## TiHf$_{3}$NbC$_{5}$ (Cm), $\mathrm{V_{Hf}}^{0}$ (site 3 of 3), supercell size: 30 atoms
optB88-vdW results
density of electronic states g(E) within roughly 0.4 eV on either side of the Fermi level: 0.342 states/eV per atom

## rhombohedral Sb (R-3m)
r²SCAN results
density of electronic states g(E) within roughly 0.4 eV on either side of the Fermi level: 0.176 states/eV per atom